Computed values

| Formula | Space group | Case | Method | Remark | Result |
|---|---|---|---|---|---|
| 4H-silicon carbide | P63mc | aluminum–fluorine defect pair (Al_Si–F_i), on the hexagonal site of Si, net spin 0 μB at charge 0 and 1 μB at charge -1, in a metastable form at charge 0 | DD-r2SCAN | a lower electronic state was found; one charge is never the lowest (negative U); such values missed their lab check | lattice relaxation energy in charge state 0, starting from the relaxed structure of charge state -1 1.86 eV |
| wurtzite ZnO | P63mc | vacancy of Zn next to interstitial H, net spin 1 μB at charge 0 and 0 μB at charge -1 | HISS | such values missed their lab check | lattice relaxation energy in charge state 0, starting from the relaxed structure of charge state -1 0.93 eV; Huang–Rhys S of the final charge state 0 after a vertical transition at the geometry of charge state -1 31; effective phonon energy ħΩ in charge state 0, along the 0/-1 configuration coordinate 26 meV; lattice relaxation energy in charge state -1, starting from the relaxed structure of charge state 0 1.10 eV; Huang–Rhys S of the final charge state -1 after a vertical transition at the geometry of charge state 0 32; effective phonon energy ħΩ in charge state -1, along the 0/-1 configuration coordinate 31 meV |
| beta-Ga2O3 | C2/m | Ca on Ga's site, on the Ga site with 6 O neighbours at a mean 2.00 Å, net spin 1 μB at charge 0 and 0 μB at charge -1 | DD-r2SCAN | such values missed their lab check | lattice relaxation energy in charge state 0, starting from the relaxed structure of charge state -1 1.21 eV; Huang–Rhys S of the final charge state 0 after a vertical transition at the geometry of charge state -1 34; effective phonon energy ħΩ in charge state 0, along the 0/-1 configuration coordinate 30 meV; lattice relaxation energy in charge state -1, starting from the relaxed structure of charge state 0 1.45 eV; Huang–Rhys S of the final charge state -1 after a vertical transition at the geometry of charge state 0 36; effective phonon energy ħΩ in charge state -1, along the 0/-1 configuration coordinate 36 meV |
| wurtzite aluminum nitride | - | osmium substitutional on aluminum, net spin 1 μB at charge 0 and 2 μB at charge -1 | DD-r2SCAN | such values missed their lab check | lattice relaxation energy in charge state 0, starting from the relaxed structure of charge state -1 0.71 eV; Huang–Rhys S of the final charge state 0 after a vertical transition at the geometry of charge state -1 9.9; effective phonon energy ħΩ in charge state 0, along the 0/-1 configuration coordinate 63 meV; lattice relaxation energy in charge state -1, starting from the relaxed structure of charge state 0 0.72 eV; Huang–Rhys S of the final charge state -1 after a vertical transition at the geometry of charge state 0 10; effective phonon energy ħΩ in charge state -1, along the 0/-1 configuration coordinate 61 meV |